Simulation summary

| Compound | Symmetry | System | Functional | Surface energy [J/m²] |
|---|---|---|---|---|
| Ni₈Fe | I4/mmm | (110)-oriented surface, outermost layer 3 Ni, subsurface FeNi₂ | DFT (r2SCAN) | 2.6 |
| Zn2SiO4 | Pbca | (001) surface, ending in 2 O over Zn | DFT (r2SCAN) | 0.7 |
| AgCsF₃ | I4/mcm | (101)-oriented surface, outermost layer a half-occupied layer of F, subsurface a half-occupied layer of Ag, a half-occupied layer of F and CsF | DFT (r2SCAN) | 0.5 |
| Mn₂SiP₄O₁₄ | C2/c | (100)-oriented surface, outermost layer Mn, subsurface O | r2SCAN+U | 0.8 |